When Rb$_2$NaCaF$_6$ (#225) (at 9 GPa) is calculated with HSE (remark: doubtful: a missing or small moment may come from starting with too little spin, or none), the density of states within about 0.2 eV of the Fermi level is 1.244 states/eV per atom. When LaAg$_3$In$_2$ (#65) is calculated with SOGGA, the density of states within about 0.2 eV of the Fermi level is 0.423 states/eV per atom. We ran rVV10 on Hf$_3$Te$_5$Se (#146) and found that its density of states within about 0.2 eV of the Fermi level is 0.214 states/eV per atom, its shear modulus (Hill average) is 19.33 GPa, its Young's modulus (Hill average) is 47.34 GPa, its elastic constant C11 is 77.10 GPa, its elastic constant C12 is 15.25 GPa and its elastic constant C13 is 12.28 GPa. When Y2CuAu (Fm-3m) (on the lattice of Y2CuGa) is calculated with SCAN, the density of states within about 0.2 eV of the Fermi level is 0.533 states/eV per atom and the mean Fermi velocity is 5.073 10⁵ m/s. We ran GGA-PBEsol on Ti3AlC (Pm-3m) (+1.5% uniaxial strain along [110]) and found that its density of states within about 0.2 eV of the Fermi level is 0.596 states/eV per atom, its energy relative to the unstrained cell is 2.355 meV/atom and its uniaxial stress, positive in tension is 3.537 GPa. When YFe$_2$Ga$_2$C (#123) (+1.5% biaxial strain in the (001) plane) is calculated with SOGGA, the density of states within about 0.2 eV of the Fermi level is 0.720 states/eV per atom, the energy relative to the unstrained cell is 7.608 meV/atom and the mean in-plane stress, positive in tension is 5.878 GPa. When MnPt$_5$ (#65) (-2% biaxial strain in the (010) plane) is calculated with r²SCAN, the density of states within about 0.2 eV of the Fermi level is 0.733 states/eV per atom, the spin polarisation near the Fermi level is 20.57 %, the largest spin moment on one atom is 4.144 μB, the energy relative to the unstrained cell is 12.26 meV/atom and the mean in-plane stress, positive in tension is -6.833 GPa. We ran TM on Nb5TaIr2 (P-4m2) and found that its density of states within about 0.2 eV of the Fermi level is 0.612 states/eV per atom.